{"formula": "gas-phase dissociative ionization e⁻ + PdF(hfac) → Pd(hfac)⁺ + F + 2 e⁻", "case": "hfac: hexafluoroacetylacetonato", "xc": "ωB97M-V//ωB97X-D3(BJ)", "remark": "not checked against measurements", "thermochemical threshold at 0 K [eV]": 11.99}
{"formula": "single H atom adsorbed on clean InAs(110)", "xc": "transition-state theory on HSE06//r²SCAN+rVV10 with r²SCAN+rVV10's prefactor", "remark": "the same calculation in r2SCAN+rVV10 missed its lab check on barriers", "jump rate per path along the easiest diffusion direction at 25 °C [s⁻¹]": 0.0068, "jump rate per path along the easiest diffusion direction at 100 °C [s⁻¹]": 8.3, "jump rate per path along the easiest diffusion direction at 250 °C [s⁻¹]": 29000, "jump rate per path along the easiest diffusion direction at 400 °C [s⁻¹]": 2.7e+06}